When HfV2Si6 in C222 is calculated with DFT-PBEsol, the formation energy is -0.55 eV/atom.
We ran DFT-PBEsol on the Ba-Au-Sn compound BaAuSn in P6̄m2 and found that its density of states within about 0.2 eV of the Fermi level is 0.511 states/eV per atom, its mean Fermi velocity is 4.798 10⁵ m/s, its shear modulus (Hill average) is 19.13 GPa, its Young's modulus (Hill average) is 49.78 GPa, its elastic constant C11 is 99.31 GPa and its elastic constant C12 is 46.51 GPa.